First-principles data

| Compound | Space group | Functional | Formation energy [eV/atom] | measured |
|---|---|---|---|---|
| S3SnZr | Pnma | rVV10 | -1.2 | - |
| CdCu2S4Si | Pmn2_1 | HSE06+D3 | -0.6 | - |
| CuN3 | I41/a | PBE+D3 | 0.6 | formation enthalpy = 66.7 kcal/mol, or 0.723 eV/atom (298 K, azide) |
| spinel MnFe2O4 | Fd-3m | PBEsol | -1.3 | formation enthalpy = -1229 kJ/mol (298 K) |